Formula; Space group; Theory; Formation enthalpy [eV atom⁻¹]
Ba2MgH2Se2; I4/mmm; HSE06 hybrid DFT; -1.3
Ge3Mo4N3; P63/mcm, hexagonal; r2SCAN meta-GGA; -0.1
ordered Hf0.5Zr0.5Se2; P2/m, monoclinic; rev-vdW-DF2; -1.4
RbCuHfS3; Cmcm; r2SCAN meta-GGA; -1.5